DFT results

PBEsol+SOC gives YAlN2 [P3m1] (under biaxial strain of +3% in the (0001) plane, other dimensions fixed) a computed smallest direct gap of 1.895 eV. GW (G0W0 from PBE) gives antifluorite rubidium sulfide [Fm-3m] (-0.8% (001) biaxial strain) a computed smallest direct gap of 4.089 eV. HSE06@PBE predicts that ruthenium diselenide [Pa-3] (under an applied pressure of 1.5 GPa) has a computed smallest direct gap of 1.109 eV. PBE predicts that antifluorite sodium selenide has a computed smallest direct gap of 2.111 eV. PBE predicts that zircon-type yttrium arsenate has a computed smallest direct gap of 3.683 eV. PBE predicts that rhombohedral KNbO3 [R3m] (-1.5% biaxial strain in the (0001) plane) has a computed smallest direct gap of 2.929 eV. r2SCAN gives LiBPbO4 [I-4] (constrained to the LiBGeO4 lattice) a computed smallest direct gap of 2.418 eV. PBE0@PBE predicts that sodium hexafluoroantimonate [Fm-3m] (under an applied pressure of 10 GPa) has a computed smallest direct gap of 9.013 eV.